First-principles data

With DFT-r2SCAN, we obtain for the Pd5Pt4Ge4 (101) surface (I4/m, No. 87) (7.4 Å thick layer) a surface energy per unit area of 1.14 J m-2.

Calculations on the ordered InP0.5Sb0.5 (100) surface (C2, No. 5) (17.5 Å thick layer) with DFT (LDA) yield an electron affinity (EA) of 4.42 eV.

Calculations on Mg substituting for Na in NaLa2RuO6 (P21/c) (1 in 4) with DFT-r2SCAN (remark: not the ground state) yield a substitution energy of -2.00 eV.

With r2SCAN+SOC, we obtain for the AlGaPtSc (110) surface (Cmc2_1, No. 36) (11.5 Å thick layer) a surface energy per unit area of 1.90 J m-2.

With WC, we obtain for the (010) surface of V6Mo2Mn (C2/m) (6.4 Å film) an electronic density of states near the Fermi level (within about 0.2 eV) of 1.256 states/eV per atom.

Calculations on Sb(Ca) in orthorhombic MoCaO3 (with 25% antimony) with DFT-r2SCAN yield an electronic density of states near the Fermi level (within about 0.4 eV) of 0.473 states/eV per atom.

With DFT-r2SCAN, we obtain for a neutral Pt vacancy (12-fold site) in Sc2Pt3CuSi4 (P-4m2) (40-atom cell, from the pure elements) an E_form of 2.69 eV.

Calculations on the ThPo2Br2 (110) surface (C2/m, No. 12) (11.8 Å thick layer) with DFT-PBEsol (remark: doubtful) yield an electronic density of states near the Fermi level (within about 0.2 eV) of 0.287 states/eV per atom.

Calculations on Eu(La) in 3R-CuLaO2 (with 25% europium) with DFT-PBEsol yield a net spin magnetisation per cell of 6 μB and a largest local magnetic moment (spin contribution) of 6.179 μB.

Calculations on a (10-10)-cut slab of AlGa2Zr6 (ca. 13 Å thick, in the ordered crystal's own setting, outermost Ga sites occupied by Si) with DFT (LDA) yield an electronic density of states near the Fermi level (within about 0.2 eV) of 1.251 states/eV per atom.

With DFT-r2SCAN, we obtain for AgMg5CaSr (Pm, No. 6) a mean atomic volume of 27.0 Å³/atom.

Measurements on Zr (α (hcp), P63/mmc) find a mean surface energy of 1.9 J/m². With HISS, we obtain for the face-centered cubic zirconium (110) surface (14.2 Å thick layer) (remark: doubtful: it includes the strain energy of another functional's geometry) a surface energy per unit area of 1.76 J m-2.